Relaxed structures from a DFT study of Y in place of Hf at the 180° domain wall on (010) in polar orthorhombic (Pca21) HfO2

They can include metastable forms and reference structures, such as a clean host or a free molecule. Learned potentials proposed many of the starting structures, and made any amorphous part.

The defect with the wall at one place (Hf55O112Y, charge -1), relaxed in r2SCAN+rVV10:
168
Lattice="5.1112 5.1266 0 -5.1112 5.1266 0 0.0002 0.0001 34.3494" pbc="T T T"
O -1.315 1.35 0.264
O -3.871 6.34 0.264
O 1.24 6.341 0.264
O -1.316 6.477 0.264
Hf 0.016 2.742 1.123
Hf -2.539 4.948 1.123
Hf 2.572 4.948 1.123
Hf 0.016 7.869 1.123
O -3.183 3.197 2.06
O 1.928 3.197 2.06
O -0.627 4.493 2.06
O -0.627 9.62 2.06
O -0.609 1.929 2.856
O -3.164 5.761 2.856
O 1.947 5.761 2.856
O -0.609 7.056 2.856
Hf 0.038 0.175 3.773
Hf 0.038 5.302 3.772
Hf -2.518 7.514 3.772
Hf 2.593 7.514 3.772
O -1.244 3.8 4.672
O -3.799 3.89 4.672
O 1.312 3.89 4.672
O -1.244 8.927 4.672
O 1.314 1.326 5.14
O -1.242 6.363 5.14
O 3.869 6.363 5.14
O 1.314 6.453 5.14
Hf 0.04 2.739 6.03
Hf -2.516 4.951 6.03
Hf 2.596 4.951 6.03
Hf 0.04 7.865 6.03
O -3.159 3.198 6.955
O 1.953 3.198 6.955
O -0.603 4.491 6.956
O -0.603 9.618 6.955
O -0.613 1.931 7.753
O -3.168 5.758 7.753
O 1.943 5.758 7.753
O -0.613 7.057 7.753
Hf 0.032 0.178 8.68
Hf 0.032 5.304 8.68
Hf -2.523 7.511 8.68
Hf 2.588 7.511 8.68
O 1.26 3.778 9.549
O -1.296 3.91 9.549
O 3.815 3.91 9.548
O 1.26 8.905 9.549
O 1.293 1.344 10.036
O -1.263 6.344 10.036
O 3.848 6.344 10.036
O 1.293 6.471 10.036
Hf -0.033 2.741 10.923
Hf -2.588 4.947 10.922
Hf 2.523 4.947 10.922
Hf -0.033 7.868 10.922
O -1.942 3.193 11.833
O 3.169 3.193 11.832
O 0.615 4.495 11.833
O 0.614 9.622 11.833
O 0.613 1.924 12.629
O -1.942 5.765 12.627
O 3.171 5.764 12.627
O 0.615 7.049 12.627
Hf -0.031 0.172 13.572
Hf -0.031 5.3 13.572
Hf -2.587 7.515 13.571
Hf 2.525 7.513 13.572
O 3.801 3.892 14.449
O 1.247 8.92 14.448
O 1.246 3.796 14.453
O -1.309 3.893 14.45
O -1.299 1.328 14.913
O -3.853 6.359 14.91
O 1.258 6.356 14.909
O -1.299 6.456 14.91
Hf -0.025 2.735 15.834
Hf -2.583 4.952 15.833
Hf 2.531 4.951 15.836
Hf -0.025 7.862 15.834
O -1.913 3.208 16.748
O -1.911 8.334 16.749
O 0.634 9.61 16.739
O 0.647 4.473 16.759
O 0.66 1.905 17.511
O -1.886 5.782 17.508
O 3.221 5.773 17.519
O 0.67 7.023 17.504
Hf 0.003 0.166 18.489
Hf -0.005 5.303 18.488
Hf -2.559 7.514 18.484
Hf 2.563 7.51 18.483
O 1.288 8.92 19.297
O 1.277 3.799 19.363
O -1.28 3.886 19.353
O 3.83 3.884 19.362
O -1.272 1.316 19.84
O -3.82 6.364 19.802
O 1.28 6.376 19.821
O -1.277 6.459 19.815
Hf -2.55 4.941 20.744
Hf 2.534 4.951 20.749
Hf 0.004 7.875 20.738
Hf 0.001 2.74 20.75
O -4.373 4.455 21.562
O 0.62 4.524 21.637
O -1.867 3.213 21.692
O -1.845 8.384 21.711
O 0.735 1.984 22.404
O -1.906 5.786 22.448
O 3.034 5.801 22.454
O 0.594 7.089 22.484
Y -0.043 0.142 23.37
Hf -0.017 5.306 23.39
Hf -2.573 7.515 23.414
Hf 2.517 7.529 23.415
O 1.238 3.817 24.297
O -1.296 3.903 24.314
O 3.752 3.838 24.389
O 1.288 8.871 24.399
O 1.297 1.301 24.837
O -1.357 1.369 24.81
O 1.229 6.346 24.774
O -1.292 6.431 24.775
Hf -0.029 2.736 25.657
Hf -2.588 4.958 25.666
Hf 2.517 4.956 25.666
Hf -0.042 7.854 25.676
O 0.644 4.469 26.636
O 0.629 9.607 26.641
O -1.899 3.243 26.66
O 3.199 3.228 26.677
O 0.604 1.927 27.417
O -1.931 5.782 27.402
O 3.171 5.778 27.404
O 0.631 7.039 27.402
Hf -0.057 0.176 28.315
Hf -0.052 5.299 28.313
Hf -2.614 7.517 28.326
Hf 2.511 7.521 28.315
O 1.231 3.8 29.25
O 1.234 8.924 29.245
O -1.321 3.899 29.255
O 3.788 3.899 29.257
O 1.216 1.23 29.714
O 1.218 6.359 29.707
O -1.335 6.459 29.708
O 3.773 6.462 29.709
Hf -0.055 2.738 30.583
Hf -2.611 4.954 30.582
Hf 2.5 4.957 30.582
Hf -0.054 7.865 30.58
O -1.962 3.205 31.534
O 3.148 3.205 31.534
O 0.594 4.486 31.535
O 0.596 9.611 31.535
O 0.591 1.935 32.329
O -1.963 5.757 32.328
O 3.149 5.757 32.329
O 0.593 7.061 32.327
Hf -0.052 0.179 33.231
Hf -0.053 5.307 33.231
Hf -2.608 7.512 33.231
Hf 2.503 7.511 33.232
O -1.282 3.783 34.125
O -3.838 3.908 34.126
O 1.273 3.908 34.126
O -1.282 8.91 34.125

The defect with the wall at one place (Hf55O112Y, charge -1), relaxed in r2SCAN+rVV10:
168
Lattice="5.1112 5.1266 0 -5.1112 5.1266 0 0.0002 0.0001 34.3494" pbc="T T T"
O -1.233 1.343 0.232
O -3.788 6.343 0.232
O 1.323 6.343 0.232
O -1.233 6.469 0.232
Hf 0.093 2.74 1.119
Hf -2.463 4.946 1.118
Hf 2.648 4.946 1.119
Hf 0.093 7.866 1.119
O -3.109 3.191 2.028
O 2.002 3.192 2.029
O -0.555 4.494 2.029
O -0.553 9.621 2.029
O -0.553 1.923 2.825
O -3.111 5.763 2.824
O 2.002 5.764 2.824
O -0.554 7.049 2.824
Hf 0.091 0.171 3.769
Hf 0.091 5.299 3.768
Hf -2.465 7.512 3.768
Hf 2.647 7.514 3.768
O -1.186 3.794 4.649
O -3.741 3.891 4.645
O 1.369 3.892 4.646
O -1.187 8.919 4.644
O -1.198 1.231 5.106
O -1.198 6.354 5.105
O -3.753 6.454 5.109
O 1.358 6.455 5.105
Hf 0.084 2.734 6.03
Hf -2.472 4.95 6.033
Hf 2.642 4.951 6.029
Hf 0.084 7.861 6.03
O -3.142 3.208 6.946
O 1.971 3.208 6.945
O -0.575 9.608 6.936
O -0.589 4.471 6.956
O -0.603 1.903 7.706
O -3.163 5.774 7.714
O 1.943 5.782 7.703
O -0.613 7.021 7.698
Hf 0.057 0.166 8.685
Hf 0.065 5.302 8.684
Hf -2.503 7.51 8.679
Hf 2.618 7.514 8.68
O 1.34 3.886 9.549
O -1.227 8.919 9.492
O -1.216 3.798 9.559
O -3.77 3.884 9.558
O -1.231 1.237 9.997
O -3.779 6.442 10.036
O -1.22 6.376 10.017
O 1.337 6.457 10.011
Hf 0.06 2.74 10.946
Hf 2.611 4.941 10.94
Hf -2.474 4.95 10.945
Hf 0.057 7.875 10.934
O -0.558 4.525 11.832
O 4.435 4.456 11.757
O 1.929 3.211 11.887
O -3.204 3.255 11.906
O -0.673 1.984 12.601
O 1.969 5.784 12.645
O -2.972 5.8 12.65
O -0.532 7.089 12.681
Y 0.104 0.141 13.566
Hf 0.078 5.305 13.586
Hf -2.456 7.528 13.611
Hf 2.634 7.514 13.611
O -1.177 3.816 14.493
O 1.356 3.902 14.509
O -3.692 3.837 14.585
O -1.228 8.87 14.595
O -1.236 1.3 15.033
O -1.169 6.345 14.969
O 1.352 6.429 14.971
O -3.693 6.494 15.006
Hf 0.089 2.735 15.853
Hf -2.456 4.955 15.862
Hf 2.649 4.957 15.862
Hf 0.102 7.853 15.873
O -0.583 4.469 16.832
O -0.569 9.606 16.837
O -3.138 3.227 16.873
O 1.959 3.242 16.857
O -0.543 1.926 17.613
O -3.111 5.777 17.601
O 1.992 5.781 17.599
O -0.57 7.038 17.598
Hf 0.117 0.175 18.511
Hf 0.113 5.298 18.51
Hf -2.45 7.52 18.511
Hf 2.674 7.516 18.522
O -1.171 3.799 19.446
O -1.173 8.923 19.442
O -3.727 3.898 19.453
O 1.381 3.898 19.451
O -1.155 1.229 19.91
O -1.157 6.358 19.903
O -3.712 6.462 19.906
O 1.396 6.458 19.904
Hf 0.116 2.737 20.779
Hf -2.439 4.956 20.779
Hf 2.671 4.953 20.779
Hf 0.114 7.864 20.776
O -3.087 3.204 21.73
O 2.023 3.204 21.731
O -0.534 4.484 21.732
O -0.535 9.61 21.731
O -0.531 1.934 22.526
O -3.089 5.755 22.525
O 2.023 5.755 22.525
O -0.533 7.059 22.524
Hf 0.112 0.178 23.428
Hf 0.113 5.306 23.428
Hf -2.442 7.51 23.428
Hf 2.669 7.511 23.427
O -3.769 3.782 24.321
O 1.342 3.782 24.322
O -1.213 3.907 24.322
O -1.213 9.033 24.322
O -1.18 1.213 24.809
O -1.18 6.34 24.809
O -3.736 6.475 24.81
O 1.375 6.475 24.809
Hf 0.044 2.741 25.669
Hf -2.512 4.947 25.669
Hf 2.599 4.947 25.669
Hf 0.044 7.868 25.669
O -1.869 3.195 26.605
O -4.424 4.492 26.605
O 0.687 4.492 26.605
O -1.869 8.322 26.605
O 0.668 1.928 27.402
O -1.887 5.76 27.402
O 3.224 5.759 27.402
O 0.669 7.054 27.402
Hf 0.022 0.174 28.318
Hf 0.022 5.301 28.318
Hf -2.533 7.513 28.318
Hf 2.578 7.513 28.318
O 1.304 3.799 29.218
O -1.251 3.888 29.217
O 3.86 3.888 29.218
O 1.304 8.925 29.217
O -1.253 1.325 29.686
O -3.809 6.362 29.686
O 1.302 6.362 29.686
O -1.253 6.451 29.686
Hf 0.02 2.738 30.576
Hf -2.535 4.949 30.576
Hf 2.576 4.95 30.576
Hf 0.02 7.864 30.576
O -1.893 3.196 31.501
O -4.448 4.49 31.501
O 0.663 4.49 31.501
O -1.893 8.323 31.501
O 0.672 1.93 32.299
O -1.883 5.757 32.299
O 3.228 5.757 32.299
O 0.672 7.056 32.299
Hf 0.028 0.177 33.226
Hf 0.028 5.303 33.226
Hf -2.528 7.51 33.226
Hf 2.583 7.51 33.226
O -1.199 3.777 34.094
O -3.755 3.91 34.094
O 1.356 3.909 34.094
O -1.199 8.903 34.094

The defect with the wall at one place (Hf55O112Y, charge -1), relaxed in r2SCAN+rVV10:
168
Lattice="5.1112 5.1266 0 -5.1112 5.1266 0 0.0002 0.0001 34.3494" pbc="T T T"
O -1.3 1.346 0.251
O -3.855 6.34 0.251
O 1.256 6.34 0.251
O -1.3 6.472 0.251
Hf 0.03 2.741 1.123
Hf -2.525 4.945 1.123
Hf 2.586 4.945 1.123
Hf 0.03 7.867 1.123
O -3.167 3.192 2.046
O 1.944 3.192 2.046
O -0.612 4.494 2.046
O -0.612 9.62 2.046
O -0.6 1.924 2.843
O -3.156 5.761 2.843
O 1.955 5.761 2.843
O -0.6 7.051 2.843
Hf 0.047 0.173 3.773
Hf 0.047 5.299 3.773
Hf -2.509 7.512 3.772
Hf 2.603 7.513 3.772
O -1.231 3.797 4.659
O -3.786 3.888 4.659
O 1.325 3.888 4.659
O -1.231 8.923 4.659
O -3.79 6.45 5.127
O -1.235 6.362 5.127
O 1.321 6.45 5.127
O 3.877 6.362 5.127
Hf 0.051 2.737 6.03
Hf -2.505 4.948 6.031
Hf 2.606 4.948 6.03
Hf 0.051 7.864 6.03
O -3.147 3.192 6.942
O 1.963 3.193 6.943
O -0.592 4.492 6.942
O -0.592 9.619 6.942
O -0.609 1.926 7.74
O -3.165 5.759 7.739
O 1.946 5.759 7.739
O -0.609 7.053 7.739
Hf 0.037 0.175 8.681
Hf 0.037 5.302 8.68
Hf -2.518 7.51 8.68
Hf 2.593 7.508 8.68
O 1.263 3.776 9.537
O -1.293 3.911 9.535
O 3.817 3.91 9.534
O 1.263 8.899 9.533
O 1.297 1.342 10.023
O -1.26 6.344 10.022
O 3.852 6.344 10.025
O 1.297 6.466 10.023
Hf -0.026 2.74 10.922
Hf -2.584 4.945 10.921
Hf 2.53 4.944 10.925
Hf -0.026 7.866 10.922
O -1.939 3.186 11.814
O 3.174 3.185 11.815
O 0.621 4.492 11.825
O 0.609 9.629 11.807
O 0.624 1.922 12.618
O -1.921 5.763 12.614
O 3.186 5.754 12.625
O 0.634 7.039 12.61
Hf -0.006 0.168 13.575
Hf -0.014 5.304 13.574
Hf -2.568 7.511 13.571
Hf 2.554 7.507 13.569
O 1.272 3.804 14.443
O -1.284 3.879 14.432
O 3.826 3.877 14.441
O 1.283 8.925 14.376
O -1.276 1.312 14.928
O -3.825 6.366 14.89
O 1.276 6.378 14.909
O -1.282 6.454 14.902
Hf -0.003 2.739 15.832
Hf -2.555 4.938 15.826
Hf 2.53 4.949 15.831
Hf -0.001 7.874 15.82
O -4.379 4.455 16.642
O 0.613 4.524 16.717
O -1.874 3.21 16.772
O -1.852 8.381 16.791
O 0.727 1.985 17.489
O -1.913 5.783 17.532
O 3.026 5.797 17.538
O 0.588 7.089 17.568
Y -0.045 0.14 18.453
Hf -0.021 5.305 18.472
Hf -2.577 7.514 18.496
Hf 2.514 7.527 18.497
O 1.236 3.816 19.379
O -1.298 3.901 19.395
O 3.75 3.836 19.471
O 1.287 8.87 19.482
O 1.295 1.3 19.918
O -1.359 1.367 19.892
O 1.227 6.344 19.856
O -1.293 6.429 19.857
Hf -0.03 2.734 20.74
Hf -2.589 4.957 20.748
Hf 2.516 4.955 20.747
Hf -0.043 7.851 20.759
O -1.896 3.243 21.743
O 0.646 4.466 21.72
O 0.632 9.604 21.724
O 3.201 3.228 21.761
O 0.605 1.925 22.498
O -1.929 5.782 22.483
O 3.173 5.777 22.485
O 0.633 7.037 22.482
Hf -0.057 0.174 23.397
Hf -0.052 5.297 23.395
Hf -2.613 7.516 23.407
Hf 2.511 7.52 23.396
O 1.232 3.795 24.338
O -1.32 3.901 24.342
O 3.789 3.9 24.345
O 1.234 8.919 24.333
O 1.217 1.222 24.793
O 1.219 6.351 24.786
O -1.334 6.463 24.787
O 3.773 6.467 24.789
Hf -0.05 2.734 25.668
Hf -2.605 4.955 25.668
Hf 2.505 4.958 25.669
Hf -0.048 7.86 25.666
O -1.93 3.221 26.64
O 3.18 3.221 26.639
O 0.626 4.466 26.641
O 0.627 9.591 26.64
O 0.614 1.912 27.395
O -1.94 5.775 27.394
O 3.172 5.775 27.395
O 0.615 7.038 27.393
Hf -0.054 0.172 28.319
Hf -0.055 5.299 28.319
Hf -2.61 7.516 28.319
Hf 2.501 7.516 28.32
O 1.229 3.794 29.239
O -1.326 3.894 29.239
O 3.785 3.894 29.239
O 1.229 8.92 29.239
O 1.221 1.23 29.697
O 1.221 6.357 29.697
O -1.335 6.457 29.697
O 3.776 6.457 29.698
Hf -0.055 2.736 30.583
Hf -2.61 4.952 30.582
Hf 2.501 4.951 30.582
Hf -0.055 7.862 30.583
O -1.96 3.201 31.522
O 3.151 3.201 31.522
O 0.596 4.486 31.522
O 0.596 9.612 31.522
O 0.604 1.931 32.315
O -1.951 5.756 32.315
O 3.16 5.756 32.315
O 0.604 7.057 32.315
Hf -0.04 0.177 33.232
Hf -0.04 5.304 33.232
Hf -2.596 7.509 33.232
Hf 2.515 7.509 33.232
O -1.267 3.779 34.112
O -3.823 3.908 34.112
O 1.289 3.908 34.112
O -1.267 8.905 34.112

The defect with the wall at one place (Hf55O112Y, charge -1), relaxed in r2SCAN+rVV10:
168
Lattice="5.1112 5.1266 0 -5.1112 5.1266 0 0.0002 0.0001 34.3494" pbc="T T T"
O -1.295 1.346 0.251
O -3.85 6.34 0.251
O 1.261 6.34 0.251
O -1.295 6.472 0.251
Hf 0.036 2.74 1.123
Hf -2.519 4.945 1.123
Hf 2.592 4.945 1.123
Hf 0.036 7.867 1.123
O -3.163 3.193 2.049
O 1.948 3.193 2.049
O -0.607 4.492 2.048
O -0.608 9.618 2.049
O -0.593 1.922 2.842
O -3.149 5.762 2.842
O 1.962 5.762 2.842
O -0.593 7.049 2.842
Hf 0.059 0.171 3.773
Hf 0.059 5.298 3.773
Hf -2.497 7.513 3.772
Hf 2.614 7.513 3.772
O -1.218 3.792 4.665
O -3.773 3.891 4.665
O 1.338 3.891 4.665
O -1.218 8.919 4.665
O -1.222 1.229 5.124
O -1.222 6.356 5.125
O -3.778 6.455 5.125
O 1.333 6.455 5.125
Hf 0.06 2.734 6.034
Hf -2.495 4.95 6.035
Hf 2.616 4.949 6.035
Hf 0.061 7.86 6.035
O -3.159 3.208 6.966
O 1.95 3.209 6.966
O -0.604 4.475 6.965
O -0.605 9.6 6.966
O -0.612 1.903 7.724
O -3.167 5.78 7.724
O 1.945 5.779 7.724
O -0.61 7.03 7.725
Hf 0.06 0.17 8.686
Hf 0.061 5.294 8.686
Hf -2.495 7.514 8.687
Hf 2.616 7.514 8.688
O -1.208 3.789 9.564
O -3.768 3.894 9.562
O 1.345 3.893 9.567
O -1.211 8.916 9.569
O -1.219 1.232 10.028
O -1.218 6.358 10.026
O 1.336 6.447 10.026
O -3.776 6.452 10.024
Hf -2.486 4.946 10.946
Hf 2.626 4.946 10.95
Hf 0.072 7.862 10.948
Hf 0.068 2.735 10.95
O -3.114 3.177 11.827
O 1.975 3.192 11.847
O -0.576 4.49 11.852
O -0.574 9.616 11.853
O -0.596 1.917 12.649
O -3.156 5.762 12.634
O 1.952 5.754 12.649
O -0.601 7.044 12.64
Hf 0.052 0.17 13.608
Hf 0.042 5.303 13.601
Hf -2.508 7.508 13.592
Hf 2.61 7.502 13.586
O 1.276 3.779 14.449
O -1.283 3.904 14.44
O 3.827 3.901 14.445
O 1.286 8.89 14.378
O 1.31 1.348 14.915
O -1.257 6.349 14.93
O 1.303 6.476 14.936
O 3.859 6.34 14.956
Hf -0.016 2.743 15.839
Hf -2.567 4.932 15.833
Hf 2.515 4.945 15.838
Hf -0.015 7.879 15.824
O -4.429 4.49 16.608
O 0.575 4.545 16.701
O -1.915 3.191 16.759
O 3.218 3.233 16.773
O 0.684 2.01 17.518
O -1.955 5.766 17.554
O 2.986 5.776 17.563
O 0.552 7.112 17.587
Y -0.055 0.142 18.454
Hf -0.033 5.31 18.475
Hf -2.593 7.515 18.501
Hf 2.503 7.523 18.504
O 1.228 3.825 19.38
O -1.304 3.897 19.391
O 3.742 3.832 19.467
O 1.28 8.875 19.479
O 1.288 1.303 19.924
O 1.219 6.349 19.861
O -1.3 6.428 19.861
O 3.746 6.491 19.896
Hf -0.037 2.736 20.74
Hf -2.595 4.958 20.747
Hf 2.51 4.955 20.747
Hf -0.05 7.854 20.758
O -1.906 3.243 21.741
O 0.638 4.468 21.72
O 0.623 9.606 21.723
O 3.193 3.229 21.759
O 0.596 1.927 22.5
O -1.938 5.781 22.484
O 3.164 5.776 22.487
O 0.624 7.04 22.484
Hf -0.062 0.176 23.397
Hf -0.057 5.298 23.396
Hf -2.619 7.517 23.408
Hf 2.506 7.521 23.397
O 1.228 3.797 24.338
O -1.324 3.901 24.341
O 3.785 3.901 24.344
O 1.23 8.921 24.332
O 1.213 1.223 24.793
O 1.215 6.353 24.786
O -1.338 6.465 24.787
O 3.769 6.468 24.789
Hf -0.053 2.734 25.668
Hf -2.608 4.956 25.668
Hf 2.502 4.959 25.669
Hf -0.051 7.861 25.666
O -1.932 3.223 26.64
O 3.179 3.223 26.64
O 0.625 4.466 26.641
O 0.626 9.591 26.64
O 0.613 1.913 27.395
O -1.941 5.776 27.394
O 3.171 5.776 27.395
O 0.615 7.039 27.393
Hf -0.054 0.173 28.319
Hf -0.055 5.3 28.32
Hf -2.61 7.516 28.319
Hf 2.501 7.516 28.32
O 1.23 3.794 29.239
O -1.326 3.894 29.239
O 3.786 3.894 29.239
O 1.23 8.921 29.239
O 1.221 1.23 29.698
O 1.221 6.357 29.697
O -1.334 6.458 29.697
O 3.777 6.458 29.698
Hf -0.053 2.736 30.583
Hf -2.608 4.952 30.583
Hf 2.503 4.952 30.583
Hf -0.053 7.862 30.583
O -1.957 3.202 31.522
O 3.154 3.202 31.522
O 0.599 4.485 31.522
O 0.599 9.612 31.522
O 0.608 1.931 32.315
O -1.947 5.756 32.315
O 3.164 5.756 32.315
O 0.608 7.057 32.315
Hf -0.036 0.178 33.233
Hf -0.036 5.304 33.233
Hf -2.591 7.509 33.232
Hf 2.52 7.509 33.232
O -1.261 3.778 34.113
O -3.817 3.908 34.113
O 1.294 3.908 34.113
O -1.261 8.905 34.113

The defect with the wall at one place (Hf55O112Y, charge -1), relaxed in r2SCAN+rVV10:
168
Lattice="5.1112 5.1266 0 -5.1112 5.1266 0 0.0002 0.0001 34.3494" pbc="T T T"
O -1.244 1.346 0.246
O -3.799 6.341 0.246
O 1.312 6.341 0.245
O -1.243 6.473 0.246
Hf 0.086 2.741 1.118
Hf -2.469 4.946 1.118
Hf 2.642 4.946 1.118
Hf 0.086 7.867 1.118
O -3.114 3.194 2.042
O 1.997 3.194 2.042
O -0.559 4.493 2.042
O -0.559 9.62 2.042
O -0.547 1.925 2.837
O -3.103 5.762 2.837
O 2.008 5.762 2.837
O -0.547 7.051 2.837
Hf 0.101 0.173 3.767
Hf 0.101 5.299 3.767
Hf -2.454 7.514 3.767
Hf 2.657 7.514 3.767
O -1.177 3.794 4.66
O -3.733 3.892 4.659
O 1.378 3.892 4.66
O -1.177 8.921 4.659
O -1.182 1.23 5.119
O -1.182 6.356 5.119
O -3.738 6.457 5.119
O 1.373 6.457 5.119
Hf 0.099 2.734 6.029
Hf -2.457 4.952 6.029
Hf 2.655 4.952 6.03
Hf 0.099 7.861 6.029
O -3.126 3.212 6.961
O 1.985 3.212 6.962
O -0.572 4.473 6.962
O -0.57 9.601 6.961
O -0.577 1.905 7.718
O -3.135 5.781 7.717
O 1.977 5.782 7.717
O -0.579 7.031 7.717
Hf 0.094 0.169 8.681
Hf 0.094 5.296 8.68
Hf -2.463 7.515 8.681
Hf 2.649 7.517 8.68
O -1.178 3.789 9.568
O -3.733 3.898 9.563
O 1.377 3.898 9.565
O -1.179 8.913 9.563
O -1.189 1.229 10.017
O -1.189 6.352 10.017
O -3.744 6.457 10.02
O 1.367 6.458 10.017
Hf 0.095 2.734 10.946
Hf -2.461 4.95 10.948
Hf 2.653 4.951 10.945
Hf 0.095 7.861 10.945
O -3.129 3.206 11.861
O 1.984 3.207 11.86
O -0.576 4.472 11.872
O -0.562 9.61 11.852
O -0.589 1.903 12.622
O -3.151 5.774 12.629
O 1.957 5.783 12.619
O -0.6 7.021 12.614
Hf 0.071 0.165 13.601
Hf 0.079 5.303 13.599
Hf -2.489 7.509 13.594
Hf 2.633 7.514 13.595
O -1.213 8.92 14.402
O -1.202 3.8 14.472
O -3.754 3.881 14.471
O 1.354 3.884 14.458
O -1.213 1.244 14.916
O -1.204 6.38 14.934
O 1.355 6.454 14.928
O -3.762 6.436 14.953
Hf 2.635 4.937 15.847
Hf 0.077 7.877 15.848
Hf 0.082 2.741 15.858
Hf -2.452 4.948 15.858
O -0.63 9.603 16.649
O -0.518 4.536 16.729
O -3.167 3.244 16.81
O 1.979 3.193 16.774
O -0.626 2.003 17.534
O -2.93 5.786 17.582
O 1.996 5.764 17.564
O -0.501 7.107 17.608
Y 0.141 0.141 18.473
Hf 0.086 5.309 18.497
Hf -2.439 7.535 18.521
Hf 2.652 7.49 18.517
O 1.322 3.801 19.38
O -1.211 3.91 19.393
O 1.402 8.843 19.494
O -1.25 8.984 19.461
O -1.232 1.265 19.931
O -1.175 6.339 19.89
O 1.344 6.427 19.878
O -3.686 6.518 19.93
Hf 0.044 2.737 20.741
Hf -2.506 4.949 20.752
Hf 2.6 4.949 20.754
Hf 0.045 7.855 20.761
O -1.834 3.227 21.735
O -4.42 4.496 21.708
O 0.705 4.481 21.708
O -1.846 8.34 21.743
O 0.664 1.933 22.506
O -1.875 5.768 22.501
O 3.221 5.761 22.508
O 0.687 7.051 22.5
Hf 0.014 0.176 23.397
Hf 0.019 5.299 23.397
Hf -2.542 7.514 23.405
Hf 2.581 7.517 23.401
O 1.304 3.799 24.333
O -1.248 3.897 24.339
O 3.861 3.895 24.339
O 1.306 8.925 24.327
O -1.263 1.337 24.792
O -3.821 6.353 24.793
O 1.291 6.355 24.79
O -1.262 6.462 24.79
Hf 0.022 2.736 25.665
Hf -2.534 4.955 25.664
Hf 2.577 4.956 25.664
Hf 0.023 7.862 25.662
O -1.864 3.221 26.636
O -4.417 4.467 26.635
O 0.694 4.468 26.637
O -1.864 8.347 26.636
O 0.678 1.913 27.393
O -1.877 5.775 27.392
O 3.235 5.775 27.393
O 0.678 7.04 27.392
Hf 0.01 0.172 28.315
Hf 0.01 5.3 28.315
Hf -2.546 7.516 28.315
Hf 2.565 7.516 28.316
O 1.293 3.795 29.235
O -1.263 3.894 29.234
O 3.849 3.894 29.234
O 1.293 8.921 29.234
O -1.271 1.33 29.694
O -3.827 6.358 29.694
O 1.284 6.358 29.694
O -1.272 6.457 29.694
Hf 0.008 2.736 30.578
Hf -2.548 4.952 30.577
Hf 2.563 4.952 30.578
Hf 0.008 7.863 30.578
O -1.9 3.201 31.516
O -4.455 4.487 31.516
O 0.656 4.487 31.516
O -1.9 8.328 31.516
O 0.662 1.931 32.311
O -1.893 5.756 32.311
O 3.218 5.756 32.311
O 0.662 7.058 32.311
Hf 0.017 0.178 33.227
Hf 0.017 5.304 33.227
Hf -2.538 7.51 33.227
Hf 2.573 7.51 33.227
O -1.21 3.779 34.107
O -3.766 3.908 34.108
O 1.346 3.908 34.108
O -1.21 8.906 34.107
